Simulation summary

With DFT-r2SCAN, we obtain for Zr2Ti3O5 (C2/m) an average nearest-neighbor distance around Ti (CN = 4) of 2.143 Å and an average nearest-neighbor distance around Zr (CN = 4) of 2.169 Å.
With DFT-PBEsol, we obtain for lanthanum titanium manganese boride (La₂TiMn₃B₄) (No. 21) an average nearest-neighbor distance around Ti (CN = 4) of 2.227 Å.
With DFT-r2SCAN, we obtain for Hf₅Ti₃C₂N₄ (No. 1) an average nearest-neighbor distance around Ti (CN = 4) of 2.184 Å.
With DFT-PBEsol, we obtain for TiO₂ (titania) (No. 15) an average nearest-neighbor distance around Ti (CN = 4) of 1.809 Å.
With DFT-r2SCAN, we obtain for Cu₄Cd₂TiSnSe₄Te₄ (No. 38) an average nearest-neighbor distance around Ti (CN = 4) of 2.536 Å.